The reaction O-SiH(NMe2)2* + O3 → O-SiH(NMe2)(NMeCH2-OOOH)* (oxidant's insertion; following O-H* + SiH(NMe2)3 → O-SiH(NMe2)2* + HNMe2; the grafted Si is bonded to one O of the surface) on hydroxylated α-cristobalite SiO₂(101) with 4.9 single silanols per nm² (1.63 nm² cell) was studied in rev-vdW-DF2//r2SCAN+rVV10 (remark: not checked against measurements; a higher saddle may lie on the way; one determinant describes ozone poorly; the saddle covers only a later part of the step; the saddle may be that of another motion), where its Ea from the start of the path equals 0.08 eV, its ETS − E(separated reactants) equals -1.26 eV, its energy barrier of the reverse step equals 0.73 eV and its effective energy barrier (largest climb from any state to any later state on the path) equals 0.08 eV.

Within HSE06-D3(BJ)//r2SCAN+rVV10, the reaction SiCl2(g) + H* → SiHCl2* (insertion in a surface bond) at a surface Si atom on Si(001)-(2×1):H at an in-plane strain of +1.5% (2.44 nm² cell) (remark: not checked against measurements) is found to have an activation barrier relative to the adsorbed state of 0.76 eV, an ETS − E(separated reactants) of -0.20 eV, an energy barrier of the reverse step of 1.99 eV and an effective energy barrier (largest climb from any state to any later state on the path) of 0.76 eV.